When a N_{Se} center in Ni3In2Se2 (R-3m) (site fraction 1/8) is calculated with vdW-DF-C09 (remark: doubtful: it includes the strain energy of another functional's geometry), the substitution energy is 0.79 eV.
We ran HSE on a Hg_{Zn} center in ordered Mg0.25Cd0.25Zn0.5S (I-42m) (site fraction 1/8) (remark: doubtful: it includes the strain energy of another functional's geometry) and found that its substitution energy is 1.46 eV.
When a Sc_{Cr} center (12-fold site) in Cr23C6 (Fm-3m) (site fraction 1/23) is calculated with PET-OMat-S (machine-learned potential), the substitution energy is 0.63 eV.
When an Al_{Pt} center in moncheite (PtTe2) (site fraction 1/9) is calculated with r2SCAN-L (remark: doubtful: it includes the strain energy of another functional's geometry), the substitution energy is -0.04 eV.
When Lu substituting for Sc in Sc2RuNi (Fm-3m) (1 in 16) is calculated with TM (remark: doubtful: it includes the strain energy of another functional's geometry), the substitution energy is 0.25 eV.
We ran GGA-PBEsol on Cd substituting for Sb in a sheet of Cu2Sb2S5 (1 in 8) and found that its substitution energy is 0.48 eV.
We ran MACE-MPA-0 (machine-learned potential) on a N_{C} center (next to 4 Ta and 2 W) in Ta5WC6 (C2/m) (site fraction 1/18) and found that its substitution energy is -0.94 eV.
We ran GGA-PBEsol on an Y_{La} center (6-fold site) in La4Ti3O12 (R-3) (site fraction 1/12) and found that its substitution energy is 0.14 eV.
We ran HSE on a Ga_{Al} center in TaIr3Al2 (P4/mmm) (site fraction 1/8) (remark: doubtful: it includes the strain energy of another functional's geometry) and found that its substitution energy is 1.11 eV.
We ran GGA-PBEsol on a Pb_{Sb} center in a sheet of SbSeO (site fraction 1/10) and found that its substitution energy is 0.02 eV.
When Zn substituting for Cd in a sheet of CdBr2 (1 in 12) is calculated with r2SCAN+rVV10, the substitution energy is 0.30 eV.
When a Ta_{Ge} center in FeGe2 (I4/mcm) (site fraction 1/16) is calculated with GGA-PBEsol, the substitution energy is 0.06 eV.